Calculated properties

Task: estimate the PBEsol result for the (100) surface of TiO2-II in Pbcn (6.8 Å film).
Answer: E_vac − E_VBM 7.82 eV
Experimentally, TiO2 (anatase, I41/amd) has an ionisation energy of 7.3 eV (valence band maximum relative to vacuum).

Task: estimate the PBE result for FeCoB2 (010) in Amm2, #38 (film 7.2 angstroms in thickness).
Answer: E_vac − EF 4.79 eV

Q: What does PBEsol give for an aluminum dopant on a nickel site (AlNi) (site 2 of 5) in Fe3CoNi8 in Pmmm, #47 (dopant: Al, 6.25%)?
A: The density of electronic states g(E) within roughly 0.4 eV on either side of the Fermi level is 0.872 states/eV per atom, the spin polarisation near the Fermi level is -53.61 %, the net μ_spin per cell is 28.15 μ_B and the maximum spin magnetic moment on a single atom is 2.834 μ_B.

Q: What does PBE give for the (11-20) surface of TaInS2 in P-6m2 (6.7 Å film)?
A: The surface energy γ is 1.01 J/m2.

Q: What does LDA give for TiCuAl2 (100) in Pmn2_1, #31 (film 6.2 angstroms in thickness)?
A: The E_vac − EF is 4.57 eV.

Task: estimate the PET-OMAD-S+D3(BJ) (machine-learned potential) result for the (001) surface of α-cristobalite GeO2 in P41212 (5.5 Å film).
Answer: surface energy γ 1.74 J/m2

Q: What does optB88-vdW give for t-hafnium oxide (100) (film 3.6 angstroms in thickness)?
A: The E_vac − E_VBM is 6.65 eV.

Q: What does r2SCAN+D3(BJ) give for a nanosheet of MoSeTe in Pmn2_1, #31 (number of layers: 2) (remark: doubtful)?
A: The conduction band minimum below the vacuum level is 4.96 eV.

Task: estimate the PBE+D3(BJ) result for W3MoS7Se in P3m1, #156.
Answer: cell length a 3.167 Å and lattice constant c 24.39 Å

Task: estimate the r2SCAN result for a neutral silicon vacancy defect (VSi) (site 2 of 2) in HfSnGe2Si2N8 in P1, #1 (28-atom supercell) (remark: doubtful).
Answer: maximum spin magnetic moment on a single atom 0.594 μ_B

Q: What does PBEsol give for wurtzite magnesium telluride (10-10) (film 4.0 angstroms in thickness)?
A: The conduction band minimum below the vacuum level is 2.97 eV.

Q: What does PBE give for rock-salt zinc oxide (110) in Fm-3m, #225 (film 6.1 angstroms in thickness)?
A: The E_vac − E_VBM is 5.24 eV.
When ZnO (P63mc) is measured, the ionisation energy is 7.82 eV (photoemission threshold).

Task: estimate the PBE result for CsNaCl2 in R-3m, #166.
Answer: calculated direct gap Eg,dir 4.595 eV

Task: estimate the r2SCAN result for Zr3Ta2C5 (100) in R-3m, #166 (film 8.4 angstroms in thickness).
Answer: E_vac − EF 4.66 eV

Task: estimate the PBEsol result for HfTiN2 (11-20) in P-6m2, #187 (film 4.5 angstroms in thickness).
Answer: surface energy γ 2.91 J/m2

Task: estimate the MACE-MPA-0 (machine-learned potential) result for SnSi6C7 in R3m.
Answer: elastic tensor component C44 113.4 GPa